## tetragonal YFe4B4 (P42/n, tetragonal)
PBE results
lattice constant a: 6.943 Å
lattice constant c: 3.816 Å

## orthorhombic Eu2AuAsP (Cmc21, orthorhombic)
PBE+U results
lattice constant a: 4.099 Å
lattice constant b: 18.17 Å
lattice constant c: 7.121 Å

## ZrSnSe4, 2D slab
PBEsol results
lattice constant a: 3.708 Å
lattice constant b: 6.698 Å
mean distance to the nearest neighbour: 2.685 Å
height between the outermost atoms: 3.199 Å
shortest distance from Se to its first shell of neighbours: 2.674 Å
longest distance from Se to its first shell of neighbours: 2.779 Å

## YCu4Al8 (I4/mmm), -1.5% uniaxial strain along [110]
PBE results
lattice constant a: 8.779 Å
lattice constant c: 5.171 Å
density: 4.658 g/cm³
mean distance to the nearest neighbour: 2.631 Å
shortest distance from Al to its first shell of neighbours: 2.555 Å
longest distance from Al to its first shell of neighbours: 3.207 Å
experimental value: unstrained YCu4Al8 (Mn12Th type, I4/mmm): a = 8.748, c = 5.146 Å

## Be3ZnO3Se (Pm), +0.75% uniaxial strain along [100]
PBEsol results
lattice constant a: 5.194 Å
lattice constant b: 3.131 Å
lattice constant c: 5.378 Å
density: 4.182 g/cm³
mean distance to the nearest neighbour: 1.732 Å
shortest distance from Se to its first shell of neighbours: 2.164 Å

## rhombohedral Ge2Sn3Si3 (R3m, rhombohedral), P = 0.5 GPa
PBEsol results
lattice constant a: 4.176 Å
lattice constant c: 40.88 Å
density: 4.725 g/cm³
mean distance to the nearest neighbour: 2.508 Å
shortest distance from Sn to its first shell of neighbours: 2.571 Å
longest distance from Sn to its first shell of neighbours: 2.648 Å

## rutile GeO2
PBE results
lattice constant a: 4.467 Å
lattice constant c: 2.894 Å
density: 6.017 g/cm³
mean distance to the nearest neighbour: 1.892 Å
shortest distance from Ge to its first shell of neighbours: 1.892 Å
longest distance from Ge to its first shell of neighbours: 1.940 Å
experimental value: a = 4.4, c = 2.9 Å (tetragonal), density 6.279 g/cm³ (rutile structure, 298 K)

## monoclinic Ga2AlN3 (Cc, monoclinic), -2% equibiaxial strain in (001)
PBE results
lattice constant a: 5.400 Å
lattice constant b: 9.352 Å
lattice constant c: 5.537 Å
density: 5.236 g/cm³
mean distance to the nearest neighbour: 1.899 Å
shortest distance from Al to its first shell of neighbours: 1.875 Å

## PbSnSTe (R3m)
PBEsol results
lattice constant a: 4.311 Å
lattice constant c: 21.03 Å
density: 7.148 g/cm³
mean distance to the nearest neighbour: 2.975 Å
shortest distance from Pb to its first shell of neighbours: 2.980 Å
longest distance from Pb to its first shell of neighbours: 3.191 Å

## orthorhombic Sc3Mn2Sn7 (Cmmm, orthorhombic)
PBE results
lattice constant a: 4.809 Å
lattice constant b: 27.57 Å
lattice constant c: 4.226 Å

## monoclinic In3Ga3NAs5 (Pm, monoclinic), +0.8% strain applied along the [001] axis
PBEsol results
lattice constant a: 6.979 Å
lattice constant b: 4.015 Å
lattice constant c: 9.875 Å
density: 5.654 g/cm³
mean distance to the nearest neighbour: 2.335 Å
shortest distance from N to its first shell of neighbours: 1.963 Å

## cubic Mo6AlPt (Pm-3, cubic)
PBEsol results
lattice constant a: 4.943 Å
density: 10.97 g/cm³
mean distance to the nearest neighbour: 2.514 Å